{"formula": "monoclinic LiGaCl₄ (lithium gallium chloride)", "sg": "C2/m, No. 12", "case": "freestanding sheet, 2 layers", "xc": "LDA", "theoretical band gap [eV]": 3.0}
{"formula": "rhombohedral Sc₄ZrTi₂O₁₂ (scandium zirconium titanium oxide)", "sg": "R3̄, No. 148", "xc": "LDA", "electron effective mass [m_e]": 2.37}
{"formula": "t-BaSnF₄", "case": "freestanding sheet, 1 layer", "xc": "PET-MAD-S 1.6+D3(BJ) (machine-learned potential)", "cleavage energy [J/m2]": 0.3}
{"formula": "orthorhombic Ta₂W₂C₃N", "sg": "Fmm2, No. 42", "xc": "PBEsol", "energy of mixing from TaWN2 and TaWC2 in the Pmm2 structure [meV/atom]": -129.9}